First-principles data

Mn2FeNi3 in Pmmm (-1% uniaxial strain along [100]) was studied in DFT (PBE), where its net spin moment equals 1.06 μ_B/atom.
Within MEAM (force field), PdNi7 in P2/m (+3% biaxial strain in the (001) plane, other dimensions held) is found to have an energy difference ΔE with respect to the unstrained lattice of 26.18 meV/atom and an average of the two in-plane principal stresses (tension taken as positive) of 11.07 GPa.
Within LDA (VWN), NiO in P4/nmm is found to have a N(E) within ~0.4 eV of EF of 0.911 states/eV per atom.
Within LDA (VWN), GdCo3B2 in P6/mmm (-1.5% uniaxial strain along [0001]) is found to have a N(E) within ~0.2 eV of EF of 0.552 states/eV per atom, an electron spin polarization in an energy window around EF of -2.70 % and a highest spin magnetic moment among all atomic sites of 6.898 μB.
Within rev-vdW-DF2, Ag3Bi3AuSb in Pmm2 is found to have a theoretical band gap of 0.00 eV.
sodium monoxide in Pn-3m was studied in DFT-LDA (remark: doubtful: the cell is unstable against strain in DFT), where its elastic stiffness c11 equals 30.01 GPa, its elastic stiffness c12 equals 36.79 GPa and its elastic stiffness c44 equals 14.53 GPa.
CaMg in R-3m (R-3m order) was studied in DFT (PBE), where its N(E) within ~0.4 eV of EF equals 0.954 states/eV per atom.
Within DFT (PBE), Be15Ti6Co8 in Fm-3m is found to have a V/N of 10.3 Å3/atom.
LaNiAg in P-62m was studied in PET-OMat-S (machine-learned potential), where its K0 equals 71 GPa.
Within PBE+D3(BJ), ReSeTe in P63mc is found to have an elastic stiffness c33 of 66.85 GPa, an elastic stiffness c44 of 26.64 GPa and a Poisson's ratio (Hill) of 0.227.
lanthanum aluminium oxide in I4/mcm was studied in DFT-LDA, where its enthalpy of formation equals -3.66 eV/atom. When LaAlO3 (perovskite, R-3c) is measured, the formation enthalpy is -1801.6 kJ/mol (298 K).
ordered Sc0.6In0.4N in I4/mmm was studied in PW91, where its V/N equals 12.2 Å3/atom.